First-principles data

At the HSE06 hybrid DFT level, an interstitial hydrogen atom neighboring magnesium replacing hafnium in HfZrO$_{4}$ (space group Pc, no. 7) (polar orthorhombic phase, Hf and Zr in alternate (001) planes, charge 0, spin 1/2, about C1 symmetry, nucleus: Zr with 7 O at 2.02 to 2.28 Å, 2.27 Å from the atom with the most spin) (remark: this charge is never the stable one) shows a quadrupole coupling eQVzz/h of ⁹¹Zr of -34.9 MHz, a field-gradient asymmetry η of 0.52, a net spin on the atom (in its Voronoi cell) of -0.010 electrons, a net s spin on the atom (in its PAW sphere) of -0.002 electrons and a net d spin on the atom (in its PAW sphere) of -0.008 electrons.
According to r2SCAN on HSE06 geometries, yttrium replacing zirconium neighboring nitrogen replacing oxygen in monoclinic ZrO$_{2}$ (space group P2$_{1}$/c, no. 14) (charge +3, spin 1/2, on the O site with 3 Zr at a mean 2.09 Å, about C1 symmetry, nucleus: Zr with 7 O at 2.02 to 2.31 Å and 1 N at 2.62 Å, 2.62 Å from the atom with the most spin) has a quadrupole coupling eQVzz/h of ⁹¹Zr of 49.4 MHz and a net spin on the atom (in its Voronoi cell) of 0.001 electrons.